First-principles data

| formula | space group | case | method | remark | result |
|---|---|---|---|---|---|
| uncovered (0001) face of ruthenium | - | Cl atom (in Cl3W; bonded to W, and to 2 Ru of the surface) of the adsorbed product of the step WCl4* → WCl3* + Cl* (earlier: WCl5 dissociates at its bond to Cl), at a coverage of 0.99/nm² | r²SCAN on r²SCAN+rVV10 geometries | the product may have lower forms | Bader charge of Cl (ground state) -0.50 e; Bader charge of Cl (with the core hole, counting its charge) -0.05 e; adsorbate's gain of Bader electrons with the core hole (which overstates the charge transfer) 0.72 |
| Ge(100)-(2×1), with one OH and one H on each dimer, and every OH on the same side of the row | - | Cl atom (in ClMoO2; bonded to Mo) of the adsorbed product of the step O-H* + MoO2Cl2 → O-MoO2Cl* + HCl, coverage 0.78 per nm² | r²SCAN on r²SCAN+rVV10 geometries | the product may have lower forms | Bader charge of Cl (ground state) -0.54 e |
| α-alumina | - | Cl–F complex (Cl_O–F_O), charge 0, atom: Cl with 4 Al at 2.18 to 2.34 Å, 9 O at 2.65 to 2.81 Å and 1 F at 2.67 Å, part of the defect | r²SCAN | - | Bader charge of Cl (ground state) -0.91 e |
| bare Cu2O(111) | - | Cl atom (in Cl3Hf; bonded to Hf, and to Cu of the surface; one of 2 alike) of the adsorbed product of the step HfCl4 → HfCl3* + Cl*, coverage 0.81 per nm² | r²SCAN on r²SCAN+rVV10 geometries | another termination may be more stable; the surface is metastable, as it has a lower form; the product may have lower forms; less sure, as electrons probably drifted into a level that the hole pulls down | Bader charge of Cl (with the core hole, counting its charge) 0.03 e; adsorbate's gain of Bader electrons with the core hole (which overstates the charge transfer) 0.30 |
| α-cristobalite SiO2(101) surface with 4.9 Si-CH3 groups per nm² | - | Cl atom (bonded to C of the surface) of reacted Cl2 (split into CH3Cl (with CH3 from the slab, with no bond to the surface) and Cl (on Si)), at a coverage of 0.61/nm² | r²SCAN on r²SCAN+rVV10 geometries | other products may be lower | Bader charge of Cl (ground state) -0.31 e; Bader charge of Cl (with the core hole, counting its charge) 0.27 e; adsorbate's gain of Bader electrons with the core hole (which overstates the charge transfer) 0.43 |
| uncovered (111) face of copper | - | Cl atom (bonded to Zr, and to Cu of the surface; one of 4 alike) of intact adsorbed ZrCl4, at a coverage of 1.14/nm² | r²SCAN on r²SCAN+rVV10 geometries | - | Bader charge of Cl (ground state) -0.63 e; Bader charge of Cl (with the core hole, counting its charge) -0.03 e; adsorbate's gain of Bader electrons with the core hole (which overstates the charge transfer) 0.62 |
| beta-Si3N4 (0001) (clean surface) | - | Cl atom (bonded to B, and to Si of the surface; one of 3 alike) of intact adsorbed BCl3, at a coverage of 0.67/nm² | r²SCAN on r²SCAN+rVV10 geometries | the surface is metastable, as it has a lower form; at best metastable, as a reacted form is lower | Bader charge of Cl (ground state) -0.67 e; Bader charge of Cl (with the core hole, counting its charge) 0.01 e; adsorbate's gain of Bader electrons with the core hole (which overstates the charge transfer) 0.23 |
| monoclinic zirconia | P21/c | Cl–vacancy complex (Cl_O–V_Zr), charge -3, on the O site with 3 Zr at 2.05 to 2.16 Å, atom: Cl with 2 Zr at 2.50 to 2.59 Å and 9 O at 2.74 to 3.15 Å, part of the defect | r²SCAN | - | Bader charge of Cl (ground state) -0.67 e |
| uncovered (111) face of iridium | - | Cl atom (in ClSi; bonded to Si) of reacted SiCl2 (split into ClSi (on Ir) and Cl (on Ir)), at a coverage of 0.98/nm² | r²SCAN on r²SCAN+rVV10 geometries | other products may be lower | Bader charge of Cl (ground state) -0.73 e; Bader charge of Cl (with the core hole, counting its charge) -0.07 e; adsorbate's gain of Bader electrons with the core hole (which overstates the charge transfer) 0.92 |
| O-covered Mo(110) (0.50 ML, threefold sites, 2×1) | - | Cl atom (bonded to 3 Mo of the surface) of reacted MoCl5 (split into Cl4Mo (on Mo and O) and Cl (on Mo)), at a coverage of 0.89/nm² | r²SCAN on r²SCAN+rVV10 geometries | other products may be lower | Bader charge of Cl (ground state) -0.53 e; Bader charge of Cl (with the core hole, counting its charge) -0.02 e; adsorbate's gain of Bader electrons with the core hole (which overstates the charge transfer) 0.57 |
| non-crystalline InGaZnO4 carrying 6.9 OH per nm² of surface | - | Cl atom (bonded to Ga of the surface) of reacted MoO2Cl2 (split into ClMoO2 (on O) and Cl (on Ga)), at a coverage of 0.86/nm² | r²SCAN on r²SCAN+rVV10 geometries | one small patch, and a learned potential made the glass; the surface is metastable, as it has a lower form; other products may be lower | Bader charge of Cl (ground state) -0.64 e; Bader charge of Cl (with the core hole, counting its charge) 0.09 e; adsorbate's gain of Bader electrons with the core hole (which overstates the charge transfer) 0.22 |
| bare MgO(100) | - | Cl atom (bonded to Al, and to Mg of the surface; one of 2 alike) of intact adsorbed AlCl3, coverage 0.71 per nm² | r²SCAN on r²SCAN+rVV10 geometries | - | Bader charge of Cl (ground state) -0.83 e; Bader charge of Cl (with the core hole, counting its charge) -0.02 e; adsorbate's gain of Bader electrons with the core hole (which overstates the charge transfer) 0.12 |